Calculated properties

r2SCAN run on Ag₂AuPd₅ in Pbam, no. 55, neutral Ag vacancy, calculated in a cell of 32 atoms finished: density of states within about 0.4 eV of the Fermi energy = 0.868 states/eV per atom
AM05 run on Ag2PO4 in Fddd, As substituting for P, 1 in 6 finished: density of states within about 0.4 eV of the Fermi energy = 0.389 states/eV per atom